First-principles data

substitutional Si–V_Al pair diffusion along the Σ3 (112)[1-10] symmetric tilt grain boundary in CsCl-type RhAl was studied in DFT-r2SCAN (remark: not checked against measurements), where its point-defect segregation energy from bulk RhAl (negative if exothermic) equals 0.01 eV.

surface-bound SiH on the (100) facet of rhodium (1.16 nm² cell) was studied in r²SCAN+rVV10//rev-vdW-DF2 (remark: lies above a mixture of thinner and denser layers in rev-vdW-DF2), where its average formation energy per adsorbed species at 2.6 per square nanometre, relative to SiH4 and H2 in the gas phase equals -2.84 eV.